Calculations on interstitial Br (Br<sub>i</sub>) diffusion in Ru<sub>2</sub>Al<sub>3</sub> (I4/mmm, tetragonal) (in the fastest direction, within the (001) plane, under 1 bar of Br2, as if the solution stayed dilute and no compound formed) with r2SCAN+rVV10 + harmonic transition-state theory on rescaled r2SCAN geometries and vibrations (remark: not checked against measurements; the small cell strains the interstitial, raising its energy; the small cell strains the saddle, raising its energy; reaching this path from the most stable site may cost more) yield a base-10 logarithm of the permeability in atoms per meter per second at 100 °C of -95.7, a base-10 logarithm of the permeability in atoms per meter per second at 400 °C of -45.4 and a base-10 logarithm of the permeability in atoms per meter per second at 800 °C of -22.0. With r2SCAN+rVV10 + harmonic transition-state theory on rescaled r2SCAN geometries and vibrations, we obtain for interstitial C (C<sub>i</sub>) diffusion in Re (rhenium) (P6<sub>3</sub>/mmc, hexagonal) (in the fastest direction, within the (001) plane, under 1 bar each of CH4 and H2, as if the solution stayed dilute and no compound formed) (remark: the same calculation in r2SCAN missed its lab check on diffusivities) a base-10 logarithm of the permeability in atoms per meter per second at 100 °C of -19.1 and a base-10 logarithm of the permeability in atoms per meter per second at 400 °C of 1.9.